First-principles data

AlIrRhTi (I-4m2) by DFT (PBEsol) => calculated bandgap 0.0 eV